{"compound": "amorphous InGaZnO4", "system": "O atom (neighbours Zn at 1.87 Å (which has 4 O), Zn at 1.87 Å (3 O), In at 2.05 Å (5 O); 2.54 Å from the defect) at an O vacancy (charge +2; the missing O was bonded to 1 In, 1 Ga and 1 Zn; nearest metals In at 2.1 Å, Zn at 2.2 Å, Ga at 2.4 Å, Zn at 2.9 Å and Zn at 3.0 Å), 1 eV broadening, energy scale calibrated to ZnO's measured peak", "method": "r2SCAN with a full core hole", "remark": "such values missed their lab check; a learned potential made the glass", "oxygen K-edge photoabsorption onset (defined by σ reaching 0.25 Mb) [eV]": 531.56, "E_centroid (O K-edge XAS, 528–548 eV) [eV]": 538.75, "O K-edge XANES peak energy (peak 1 of 3) [eV]": 535.5, "O K-edge absorption peak energy (2nd of 3 peaks) [eV]": 539.8, "E_peak (O K-edge absorption, peak 3 of 3) [eV]": 542.8}